Computed values

Hf₄Ta₂NbC₇ (C2/m) by r2SCAN → mean bond length at the Nb site for 6-fold coordination 2.259 angstrom, mean bond length at the Ta site for 6-fold coordination 2.252 angstrom
Cr2Ti4TaNbN8 (C2/m) by r2SCAN → mean bond length at the Nb site for 6-fold coordination 2.173 angstrom, mean bond length at the Ta site for 6-fold coordination 2.150 angstrom
TiNbCo₂Cu (Pmc2₁) by r2SCAN → mean bond length at the Nb site for 6-fold coordination 2.498 angstrom